Simulation summary

Eu2MgWO6 (europium magnesium tungsten oxide) [I4/m] was studied in hybrid DFT (HSE06), where its calculated smallest direct band-gap energy Eg,dir equals 1.33 eV. Within hybrid DFT (HSE06), Li4Ca(BO3)2 [Pnnm] is found to have a calculated smallest direct band-gap energy Eg,dir of 6.70 eV and a calculated Eg^SOC of 6.68 eV. BiGa2Se4 [P4/nnc] was studied in hybrid DFT (HSE06), where its calculated smallest direct band-gap energy Eg,dir equals 2.86 eV, its calculated Eg^SOC equals 2.00 eV and its calculated lowest direct energy gap with spin–orbit effects equals 2.18 eV. Within r2SCAN+rVV10, C15H8N2OS [P21] is found to have a calculated smallest direct band-gap energy Eg,dir of 2.19 eV. C12H12BF2N3O [P-1] was studied in r2SCAN+rVV10, where its calculated smallest direct band-gap energy Eg,dir equals 2.75 eV. Within hybrid DFT (HSE06), LaCu3Se3 (lanthanum copper selenide) [P-31m] is found to have a calculated smallest direct band-gap energy Eg,dir of 2.08 eV and a calculated Eg^SOC of 1.78 eV. Within hybrid DFT (HSE06), MgPdO3 (magnesium palladium oxide) [R3c] is found to have a calculated smallest direct band-gap energy Eg,dir of 2.14 eV and a calculated Eg^SOC of 2.14 eV. Within hybrid DFT (HSE06), Sr2P2S6 [P21/c] is found to have a calculated smallest direct band-gap energy Eg,dir of 4.27 eV and a calculated Eg^SOC of 4.26 eV. HgCdTeS [R3m] was studied in hybrid DFT (HSE06), where its calculated smallest direct band-gap energy Eg,dir equals 0.31 eV and its calculated Eg^SOC equals 0.00 eV. Within hybrid DFT (HSE06), In2TiO5 (indium titanium oxide) [Pnma] is found to have a calculated smallest direct band-gap energy Eg,dir of 3.72 eV and a calculated Eg^SOC of 3.69 eV. Within hybrid DFT (HSE06), K2MnIn2O6 (potassium manganese indium oxide) [C2/m] is found to have a calculated smallest direct band-gap energy Eg,dir of 3.92 eV. Within DFT (r2SCAN), SrLaCuRuO6 [Pc] is found to have a calculated smallest direct band-gap energy Eg,dir of 0.62 eV. Within hybrid DFT (HSE06), C10H11Cl5N2Re [P21/m] is found to have a calculated smallest direct band-gap energy Eg,dir of 2.92 eV. Within hybrid DFT (HSE06), CsNpPo2 [P63/mmc] is found to have a calculated smallest direct band-gap energy Eg,dir of 1.62 eV. Within hybrid DFT (HSE06), KLiWBr6 (potassium lithium tungsten bromide) [P-31c] is found to have a calculated smallest direct band-gap energy Eg,dir of 1.25 eV. Within hybrid DFT (HSE06), CaSn(SO4)2 [P-3m1] is found to have a calculated smallest direct band-gap energy Eg,dir of 4.86 eV, a calculated Eg^SOC of 4.78 eV and a calculated lowest direct energy gap with spin–orbit effects of 4.82 eV.